DFT results

[r2SCAN] amorphous InGaZnO4 of low density (5.24 g/cm³), O atom (neighbours Zn at 1.92 Å (which has 3 O), In at 2.14 Å (5 O), Zn at 2.25 Å (4 O), In at 2.37 Å (3 O); 2.11 Å from the defect) at an O vacancy holding one H (charge -1; as H on metal; the missing O was bonded to 1 In, 1 Ga and 1 Zn; nearest metals Zn at 1.6 Å, Ga at 2.1 Å, In at 2.7 Å, In at 3.6 Å and In at 3.7 Å) (remark: such values missed their lab check; a learned potential made the glass; metals trap two of the electrons, and in HSE06 such forms are almost never as stable as charge +1; includes a lasting rearrangement of the glass): C_Q(¹⁷O) = -3.00 MHz, asymmetry parameter of the nuclear quadrupole interaction = 0.83